According to r²SCAN+rVV10//rev-vdW-DF2, the elementary step NH3* + F* → NH2* + HF* on Pt(111) (remark: the same calculation in rev-vdW-DF2 missed its lab check; a lower minimum lies just before the saddle) has an activation energy relative to the separately adsorbed reactants of 0.65 eV.
At the r2SCAN meta-GGA level, an O atom (bonded to 2 Ga and 1 Zn; 2.73 Å from the defect) at an O vacancy with one H 2.4 Å away (charge -1; as H on metal; the missing O was bonded to 1 Ga and 3 Zn; the metals nearest to the vacant site are Zn at 1.6 Å, Ga at 1.8 Å, Zn at 2.0 Å, Zn at 2.5 Å and Zn at 3.5 Å) in amorphous gallium zinc oxide with an atomic Ga:Zn ratio of 1:2 (remark: such values missed their lab check; a learned potential made the glass; metals trap two of the electrons, and in HSE06 such forms are almost never as stable as charge +1) shows a ¹⁷O C_Q of 5.29 MHz and an asymmetry parameter of the nuclear quadrupole interaction of 0.64.
At the r²SCAN+rVV10 level, a 2-atom Co cluster on α-cristobalite SiO2(101) with 4.9 NH2 per nm² (lowest heaped or upright form) (remark: the surface is metastable, as it has a lower form) shows a shortest Co-Co distance in the cluster of 2.17 Å, a d_min(N_surf) of 2.03 Å, a cluster net charge from Bader analysis of -0.05 e, a net Hirshfeld spin moment of the cluster of 4.1 μ_B and a cluster–support adhesion energy, E_adh (gas-phase cluster fixed in the adsorbed geometry as reference, positive for binding) of 1.78 eV.
According to r2SCAN meta-GGA, Si at a substitutional site (SiAl) in Al (No. 225) has a μ(Si) of 0 μ_B, a relaxation volume of -2.4 Å³ and a shortest silicon-aluminum distance of 2.81 Å.
At the HSE06 hybrid DFT level, a pair made of S incorporated on the O sublattice and a vacancy on the Zn sublattice (SO–VZn) in B4 ZnO (charge +1, spin 1/2, about C1 symmetry, nucleus: Zn with 4 O at 1.94 to 1.98 Å, 3.57 Å from the atom with the most spin) shows a Voronoi spin population of the atom of 0.005 electrons, an integrated s spin density inside the atomic PAW sphere of -0.002 electrons and a d-orbital spin population in the atom's PAW sphere of 0.006 electrons.
According to ωB97X-D3(BJ), the gas-phase abstraction Pt(CH3)3Cp + CH3 → Pt(CH2)(CH3)2Cp + CH4 has a ΔS_rxn at 298 K and 1 bar of -1.9 J/(mol K) and a ZPE contribution to the enthalpy of reaction of 2.9 kJ/mol.
According to HSE06 hybrid DFT, interstitial Ca in diamond cubic Si (Fd-3m) (charge 0, spin 1, about C3v symmetry, nucleus: Si with 4 Si at 2.31 to 2.49 Å and 1 Ca at 2.56 Å, 2.56 Å from the atom with the most spin, mean of 3 alike) (remark: probably depends on the cell's size; the isotropic part lacks core polarization) has a ²⁹Si Fermi contact term of -45.9 MHz and a ²⁹Si anisotropic HFCC A_aniso (A∥ = A_iso + 2A_aniso) of -1.00 MHz.
According to LAK on r²SCAN geometries, an O vacancy (charge +1) in amorphous In-Ga oxide (In:Ga = 1:5) (remark: not checked against measurements; a learned potential made the glass; such forms are almost never the stable ones; some sites may ionize in a larger cell; some sites aren't minima in HSE06) has an rms width of the whole ESR spectrum from In, Ga and H hyperfine splittings (mean of 27 sites) of 146.4 mT, a standard deviation σ of the entire electron paramagnetic resonance spectrum due to indium, gallium and hydrogen hyperfine splittings, smallest of 27 sites of 52.1 mT, a total In, Ga and H hyperfine broadening of the ESR signal (1σ), highest of 27 sites of 711.0 mT and a spread in overall ESR rms width from combined In, Ga and H hfs (1σ over 27 sites) of 140.0 mT.
At the HSE06 hybrid DFT level, a Si dangling bond with three N back-bonds plus an added F atom near the interface between Si3N4 and GaN(1-100) (distance from interface 1 into the amorphous Si3N4: 4.5 Å) (remark: one site in one model; the site was built around H, so may be tight; a lower structure may be missing; not checked against measurements) shows a dissociation energy for release of a free F atom, defect charge q = 0 in both initial and final states of 6.08 eV, an E_bind(F) (relative to the isolated atom, εF at the VBM of GaN, positive if exothermic) of 2.84 eV, an Eb vs. free F atom (EF = Ev + Eg/2 in GaN, > 0 if bound) of 4.45 eV and an energy released on binding a free F atom with the Fermi level at the bottom of the GaN conduction band of 6.05 eV.
According to rev-vdW-DF2//r²SCAN+rVV10, the reaction HF(g) → F(surface) + 1/2 H2(g) on F-covered Nb(110) at a coverage of 13.0 F atoms/nm², starting from the clean surface (simulation cell with a 0.92 nm² cross-section parallel to the surface) (remark: r2SCAN+rVV10 missed its lab check) has a mean reaction energy between zero coverage and this coverage of -2.04 eV.
According to ωB97M-V/SMD//B3LYP-D4 with no outer waters, the aqueous conversion of [Sc(C3H3O4)(H2O)5]²⁺ (pentagonal bipyramidal, singlet, ligand bound by 2 carboxyl O, protonated at carboxyl O) to [Sc(C3H3O4)(H2O)4]²⁺ (octahedral, singlet, ligand bound by 2 carboxyl O, protonated at carboxyl O) (balanced by liquid water; ligand, in any protonation state: malonate) (remark: not checked against measurements) has a ΔG° at 25 °C of 8.9 kJ/mol.
According to r2SCAN meta-GGA, an extra La atom in amorphous ZrO2 (charge +3, mean over cells) (remark: not checked against measurements; a learned potential made the glass; a lower path may be missing) has a migration barrier over 10 Å from the lowest-energy site of 6.05 eV.
At the DFT (PBEsol) level, Ti-doped monoclinic HfO2 (P21/c) with 12.5% of cation sites substituted (film constrained in plane to the (001) net of the polar phase, biaxially strained by 0%, own lowest-energy orientation, alloy modeled by one Hf28Ti4O64 SQS) (remark: not checked against measurements) shows an energy relative to the polar o-phase (Pca2_1) film of -60.5 meV per formula unit.
According to HSE06 hybrid DFT, a pair made of N incorporated on the O sublattice and W incorporated on the Hf sublattice (NO–WHf) in ordered Hf0.5Zr0.5O2 (No. 7) (polar orthorhombic phase, Hf and Zr in alternate (001) planes, charge 0, spin 1/2, on the O site with 2 Hf and 1 Zr at a mean 2.11 Å, about C1 symmetry, nucleus: W with 1 N at 1.77 Å and 5 O at 1.99 to 2.30 Å, part of the defect and with the most spin) has a Voronoi spin population of the atom of 0.803 electrons, an integrated s spin density inside the atomic PAW sphere of 0.048 electrons, a p-projected spin magnetization within the atom's PAW sphere of 0.002 electrons and a d-orbital spin population in the atom's PAW sphere of 0.776 electrons.
According to ωB97M-V/SMD//B3LYP-D4, the third intermediate in the cleavage of the Si-Ge linkage of the SiH2(GeH3)-GeH3 SiGe cluster by F⁻ in aqueous solution (1 further explicit water, etchant at 1 mol/L, associative path; at this point: with the bond broken and a new group on the center) has a central Si atomic charge (IAO) of 0.93 e and an IAO partial charge of the leaving germanium atom of -0.41 e.
At the ωB97X-D3(BJ) level, gaseous Co(CO)(NO)(py)⁺ (doublet, cation of: carbonyl(nitrosyl)(pyridine)cobalt) shows a Hirshfeld spin density on NO of -0.91 and a Hirshfeld spin density on the pyridine ligand of 0.04.